DFT results

the reactant complex of the gas-phase protolysis CuI + CH3OH → Cu(CH3O) + HI, singlet / ωB97X-D3(BJ) / entropy minus the summed entropies of the isolated reactants, all at 1 bar and 298 K: -129.7 J/(mol K) / Hirshfeld charge of the first reactant fragment: -0.21 e
reaction AlH(N(CH3)2)* → Al(N(CH3)2)* + H* on Al-terminated θ-CuAl2(001) / r2SCAN+rVV10//rev-vdW-DF2 (remark: the same calculation in rev-vdW-DF2 missed its lab check) / forward barrier Ea,fwd, referenced to the adsorbed reactant: 1.04 eV
clean TaC(100) surface / r2SCAN ΔSCF on r2SCAN+rVV10 geometries (remark: its lab check passed, but had no case like this; its calibration, in a metal, may not carry over) / BE(Ta 4f7/2, bulk interior) rel. to EF, calibrated to one expt. line: 23.63 eV
H₂SO₄-promoted Si–N hydrolysis of the silicon nitride model cluster Si(NH₂)₂(OH)-NHSiH₃ in water, 3 extra explicit H2O, [preassociated etchant] = 1 M, associative mechanism / ωB97M-V/SMD//B3LYP-D4 (remark: this method missed its lab check) / electronic complexation energy (reactant complex minus separated reactants): -92.5 kJ mol⁻¹ / electronic energy of TS1 (Si–O bond formation) relative to the isolated reactants: -96.1 kJ mol⁻¹ / electronic energy of the first intermediate (adduct) relative to the separated reactants: -137.2 kJ mol⁻¹ / electronic energy of the second transition state (hydrogen transfer) with respect to the isolated reactants: -136.2 kJ mol⁻¹ / electronic energy of the second intermediate (adduct) relative to the isolated reactants: -161.7 kJ mol⁻¹ / electronic energy of the third saddle point (H transfer) relative to the separated-reactant limit: -137.1 kJ mol⁻¹
SiO2 on Si(001) under 1.5% biaxial compression, Si dangling bond (backed by three Si, a centre of the Pb family) near the interface, 0.9 Å deep in Si, measured from interface 1 / TASK (remark: one site in one model; shallow levels aren't counted) / energetically favored charge state with EF at the VBM of silicon: 0.00 e / equilibrium defect charge for the Fermi level at EC of Si: -1 e
amorphous In-Zn-O with In:Zn = 1:1, O atom (of those within 4 Å) whose 1s level changes most at an O vacancy holding two H (charge 0) / HSE06 ΔSCF on r2SCAN geometries (remark: not checked against measurements; a learned potential made the glass; some sites include a lasting rearrangement of the glass) / O 1s ⟨ΔEb⟩ over 4 sites (zero at the mean O binding energy of the film without defects): 0.10 eV / O 1s chemical shift with respect to the average O 1s binding energy in the defect-free film, lowest of 4 sites: -0.16 eV / shift in O 1s core-electron binding energy (ΔCEBE) from the O average of the film without defects, maximum of 4 sites: 0.44 eV / 1σ width of the O 1s core-level shift (CLS) distribution for 4 sites: 0.25 eV
aqueous-phase ligand substitution step [HfF(OH)₅]²⁻ + HF ⇄ [HfF₂(OH)₄]²⁻ + H₂O / ωB97M-V/C-PCM//B3LYP-D4 with no outer waters (remark: not checked against measurements, and ωB97M-V/SMD's mean absolute error on binding constants is 8.1 log units) / log K at 25 °C: 14.5
aqueous conversion of [Ga(C2H3O2)(H2O)5]²⁺ (octahedral, singlet, ligand bound by 1 carboxyl O) to [Ga(C2H3O2)(H2O)4]²⁺ (octahedral, singlet, ligand bound by 2 carboxyl O), balanced by liquid water; ligand, in any protonation state: acetate / r2SCAN-D4/SMD//B3LYP-D4 with no outer waters (remark: not checked against measurements) / Gibbs energy change under standard-state conditions at 25 °C: 18.6 kJ mol⁻¹